Simulation summary

LDA on PBEsol geometries run on Al1 Co1 in Pm-3m, antisite disorder, chemical long-range order 0.00 (1 ordered, 0 random), spin-polarized from a ferromagnetic start (remark: the lattice partly rebuilt itself on relaxing; a cell changed shape, which a film might not allow) finished: site-averaged absolute magnetic moment = 0.19 Bohr magnetons, maximum magnitude of the on-site magnetic moment = 1.24 Bohr magnetons